SnPb3S2Se2 (No. 65), at 2 GPa by LDA => lowest optical phonon at the zone centre (negative if imaginary) -39.66 cm⁻¹
Ga3In2P2As3 (No. 44) by MACE-MPA-0 (machine-learned potential) (remark: without LO-TO splitting) => highest zone-center phonon 332 cm⁻¹
wurtzite CdSe (P63mc) by HSEsol => lowest optical phonon at the zone centre (negative if imaginary) 35.80 cm⁻¹
PbMgCs2Se4 (No. 121) by PET-OMAD-S (machine-learned potential) => bulk modulus 19 GPa